{"formula": "ordered Sr0.5Ca0.5Pd2Sn", "sg": "P-6m2", "case": "Sb_Sn, 1 of 8 replaced", "xc": "DFT (r2SCAN)", "substitutional energy [eV]": -0.28}